## Sc4PTe2Se in P2/m
r2SCAN results
mean Bader basin volume (Sc): 11.8 Å³
mean Bader basin volume (P): 29.1 Å³
mean Bader basin volume (Te): 36.7 Å³
mean Bader basin volume (Se): 29.7 Å³